We ran r²SCAN on Sc2Co3Si (P63/mmc) and found that its plasma frequency is 2.14 eV, its rms Fermi velocity is 1.84 ×10⁵ m/s, its resistivity times mean free path is 21.9 ×10⁻¹⁶ Ω m², its lowest plasma frequency is 1.59 eV, its highest plasma frequency is 2.94 eV and its resistivity times mean free path along best axis is 11.8 ×10⁻¹⁶ Ω m².
We ran r²SCAN on Gd3Ni13B2 (P6/mmm) and found that its computed band gap is 0.00 eV.
We ran r²SCAN on hexagonal Nb6NiAl2 (P-62m, #189) and found that its mean Bader charge (Nb) is 0.40 e, its mean Bader charge (Ni) is -1.54 e and its mean Bader charge (Al) is -0.42 e.
When Ba4AgZr3O12 (Im-3m) is calculated with r²SCAN, the field gradient Vzz (Ag) is 0.00 ×10²¹ V/m², the field gradient Vzz (Ba) is -0.41 ×10²¹ V/m², the field gradient's asymmetry (Ba) is 0.00, the quadrupole coupling size (Ba) is 2.32 MHz, the highest NQR line (Ba) is 1.16 MHz and the field gradient Vzz (Zr) is 8.86 ×10²¹ V/m².
When orthorhombic SrNi2P4 (Fddd, #70) is calculated with r²SCAN, the mean Bader charge (Sr) is 1.46 e, the mean Bader charge (Ni) is 0.05 e and the mean Bader charge (P) is -0.39 e.
When monoclinic LaTi(PO4)2 (C2, #5) is calculated with r2SCAN+U, the elastic constant (C44) is 78.5 GPa, the elastic constant (C55) is 47.6 GPa, the elastic constant (C66) is 40.4 GPa, the elastic constant (C15) is -12.5 GPa, the elastic constant (C25) is -11.5 GPa and the elastic constant (C35) is 0.5 GPa.
When TiTa2P (Cmcm) is calculated with r²SCAN, the computed band gap is 0.00 eV.
When tetragonal MgPtAu2 (P4/mmm, #123) is calculated with r²SCAN, the electrons per atom (filled shells, Pt 5d) is 9.3, the band centre from the Fermi level (filled shells, Pt 5d) is -2.95 eV, the electrons per atom (filled shells, Au 5d) is 9.7 and the band centre from the Fermi level (filled shells, Au 5d) is -4.88 eV.
When monoclinic CsPuCl5 (C2/c, #15) is calculated with r2SCAN+rVV10, the hole mass (along b) is 2.2 m_e, the hole mass (at 11° from the normal to the ab plane) is 3.6 m_e and the hole mass (at 11° from a) is 10 m_e.
We ran r2SCAN+rVV10 on Fr3Sn2Br9 (P-3m1) and found that its field gradient Vzz (Sn) is -3.21 ×10²¹ V/m² and its field gradient's asymmetry (Sn) is 0.00.
We ran r²SCAN on Pt9Cu2Ag (P4/mmm) and found that its bulk modulus is 237 GPa.
We ran r²SCAN on monoclinic Ti2NiP (P2_1/m, #11) and found that its interband ε2 (3 eV) is 18 and its interband ε2 (5 eV) is 9.7.